Simulation summary

Formula; Space group; Theory; Result
intermetallic BaCu; No. 194; optB86b-vdW; E_form -0.09 eV atom⁻¹
Mn2Ni5Ge; P4/mmm; r²SCAN; net spin moment 0.04 μB/atom